Formula; Space group; System; Theory; Remark; Formation energy [eV]
B5P2As2Sb; R3m; neutral H interstitial, 30-atom cell, from the pure elements; PET-OMat-S+D3(BJ) (machine-learned potential); -; 1.5
tetragonal In2Al2AsSb3; P-4m2; neutral Sb on the In site (Sb_In), vs. pure elements, 32 atoms/cell; r2SCAN meta-GGA; -; 1.9
monoclinic HfZr2TiS8; Cm; neutral Hf on the Zr site (Hf_Zr) (site 2 of 2), vs. pure elements, 24 atoms/cell; HSE06+D3(BJ); doubtful: it includes the strain energy of another functional's geometry; -0.1
Co5Ni2Al5; C2; neutral Co-on-Ni antisite, 36-atom cell, from the pure elements; r2SCAN meta-GGA; doubtful: it includes the strain energy of another functional's geometry; 0.1
tetragonal PdCu2In; P4/mmm; neutral Pd on the In site (Pd_In), vs. pure elements, 32 atoms/cell; SevenNet-0 (machine-learned potential); -; 0.2
Ti2MoAu; P4/mmm; neutral Au vacancy, 32-atom cell, from the pure elements; r²SCAN+rVV10; -; 2.4
trigonal BaOsFeO6; P312; neutral Ar at an interstitial site (Ar_i), vs. pure elements, 27 atoms/cell; DFT-LDA; doubtful: it includes the strain energy of another functional's geometry; 2.4
Ca2Rh3Zn; R-3m; neutral Rh vacancy, 24-atom cell, from the pure elements; PET-OMAD-S (machine-learned potential); -; 1.3
orthorhombic Rb2H2SeO2Cl4; Cmc21; neutral Li at an interstitial site (Li_i), vs. pure elements, 44 atoms/cell; DFT (PBEsol); -; -1.6
SiAsS; -; neutral As vacancy (V_As) in a sheet, vs. pure elements, 36 atoms/cell; MACE-MPA-0 (machine-learned potential); doubtful; 1.3
tetragonal FrInO2; I-42d; neutral Fr vacancy (V_Fr), vs. pure elements, 32 atoms/cell; r2SCAN meta-GGA; -; 3.8
monoclinic Mg2SnZnO4; Pm; neutral O vacancy (V_O) (next to 1 Mg, 2 Sn and 1 Zn), vs. pure elements, 32 atoms/cell; MACE-MPA-0 (machine-learned potential); -; 3.4
tetragonal Ca4AuZn; P4/mmm; neutral Au vacancy (V_Au), vs. pure elements, 24 atoms/cell; HSE06 hybrid DFT; doubtful: it includes the strain energy of another functional's geometry; 1.7
CaSnO3; P21/c; neutral Sn interstitial, 40-atom cell, from the pure elements; DFT-LDA; doubtful: it includes the strain energy of another functional's geometry; 4.5
trigonal CaPtP; P-3m1; neutral Ca vacancy (V_Ca), vs. pure elements, 54 atoms/cell; HSE06 hybrid DFT; doubtful: it includes the strain energy of another functional's geometry; 3.5
tetragonal Ti2Pt2Pd; P4/mbm; neutral Pd vacancy (V_Pd), vs. pure elements, 30 atoms/cell; rMS-RPBEl; doubtful: it includes the strain energy of another functional's geometry; 2.4